Q: What does r²SCAN with hybrid band edges give for HfxSi1−xO2 (x = 0.6) on top of InP (remark: a learned potential made the glass; this method failed its lab check)?
A: The ΔEc (Hf0.6Si0.4O2 relative to InP) is 3.292 eV and the ΔEv (hole barrier) is 2.752 eV.

Task: estimate the r²SCAN with HSE06 band edges result for the interface between Lu and CdZnTe2 (001) (remark: this method failed a lab check: a barrier's change between two contacts on one III–V crystal; this method failed a lab check: a barrier's change between two nitrides or other such compounds on Si or Ge).
Answer: electron barrier height 0.28 eV and hole barrier height 1.20 eV

Task: estimate the r²SCAN with HSE06 band edges result for the interface between PdTe and BP (001) (remark: this method failed its lab check).
Answer: electron barrier height 1.39 eV and hole barrier height 0.56 eV

Task: estimate the r²SCAN+rVV10 with HSE06 band edges result for MgAu (110) on an AlInP2 (112) [zincblende (110)] substrate (remark: this method failed a lab check: a barrier's change between two metals on one substrate).
Answer: electron barrier height 0.95 eV and hole barrier height 1.24 eV

Q: What does r²SCAN with HSE06 band edges give for the interface between Co2Si and Si (001), with interfacial Ge (remark: this method failed its lab check)?
A: The electron barrier height is 0.55 eV and the hole barrier height is 0.56 eV.

Task: estimate the r²SCAN+rVV10 with HSE06 band edges result for TmAu (100) on a Na2PtO2 (001) substrate (remark: this method failed a lab check: a barrier's change between two metals on one substrate; 4f levels left out).
Answer: electron barrier height 1.37 eV and hole barrier height 1.82 eV

Q: What does r²SCAN with HSE06 band edges give for HfIr3 on ZnO(000-1) (remark: this method failed its lab check)?
A: The electron barrier height is 0.01 eV and the hole barrier height is 2.49 eV.

Q: What does r²SCAN+rVV10 with HSE06 band edges give for the Pd (111)/LiCl (110) interface?
A: The electron barrier height is 4.32 eV.